Calculated properties

Bi2RuTiO8 (Amm2, no. 38) was studied in GGA-PBEsol, where its E_f equals -1.6 eV/atom.
C18H12N2O2 (P-1, no. 2) was studied in r2SCAN+D3(BJ), where its E_f equals -0.2 eV/atom.
Ge3Cl8 (F-43c, no. 219) (at 6 GPa) was studied in HSE06+D3(BJ), where its conduction-band effective mass equals 1.46 m₀.
Within r²SCAN, Cu3Pd2 (I4/mmm, no. 139) is found to have a cell volume per atom of 13 Å3/atom.
Cu4Sc3 (I4/mmm, no. 139) (+1.6% biaxial strain in the (001) plane) was studied in GAM, where its calculated band-gap energy equals 0.0 eV.
Within LDA, Bi2SiN2O2 (P-3m1, no. 164) is found to have a hole effective mass (harmonic mean over directions) of 1.094 m₀.
Within LDA, CoPt3Ni2Si3 (Imm2) is found to have a N(E) within ~0.2 eV of EF of 0.681 states/eV per atom.
Within GGA-PBEsol, InHfS2 (R-3m, no. 166) is found to have an incompressibility of 43 GPa.
Co2FeB (Pnma, no. 62) (+1.2% biaxial strain in the (010) plane) was studied in r²SCAN, where its lattice parameter a equals 5.328 Å, its lattice constant b equals 6.446 Å, its lattice constant c equals 4.494 Å, its mass per unit volume equals 7.941 g/cm3, its mean NN distance equals 2.066 Å and its shortest Fe–neighbor distance in the first coordination shell equals 2.156 Å.
Within PET-OMat-S (machine-learned potential), Pt3Ir2PdNi6 (Pmm2) is found to have an E_f of 0.0 eV/atom.
Ag3Ni4Ir (P3m1, no. 156) was studied in GGA-PBEsol, where its cell volume per atom equals 13 Å3/atom.
Pb4ZnSe4Te (P3m1) was studied in GGA-PBEsol (remark: doubtful), where its hole effective mass (harmonic mean over directions) equals 0.520 m₀.